DFT (PBEsol) run on TiVSi2 [Immm] finished: mean density of states in a window of roughly ±0.2 eV centred on EF = 0.624 states/eV per atom, average Fermi velocity = 4.136 10⁵ m/s